When K substituting for Ba in HgBaO<sub>2</sub> (R-3m, no. 166) is calculated with r2SCAN, against HSE06's band edges, the dopant acceptor level above the valence-band top is 0.89 eV and the defect's deepest level, from the nearer band edge is 0.89 eV.
When Li on Be's site in ZnBe2S3 (Imm2) is calculated with r2SCAN, against HSE06's band edges, the dopant acceptor level above the valence-band top is 0.61 eV and the defect's deepest level, from the nearer band edge is 0.61 eV.
We ran r2SCAN+rVV10, against HSE06's band edges on Mg substituting for Al in Al<sub>2</sub>BeSe<sub>4</sub> (I-4, no. 82) and found that its dopant acceptor level above the valence-band top is 0.71 eV and its defect's deepest level, from the nearer band edge is 0.71 eV.
When Be substituting for Al in Al<sub>2</sub>SrSe<sub>4</sub> (Cccm, no. 66) is calculated with r2SCAN+rVV10, against HSE06's band edges, the dopant acceptor level above the valence-band top is 1.00 eV and the defect's deepest level, from the nearer band edge is 1.00 eV.